Computed values

Within r2SCAN with hybrid band edges, a-Si0.8Hf0.2O1.71N0.19 in contact with 3C-SiC (remark: a learned potential made the glass; this method failed its lab check) is found to have an electron barrier height of 3.14 eV and a hole barrier height of 2.196 eV.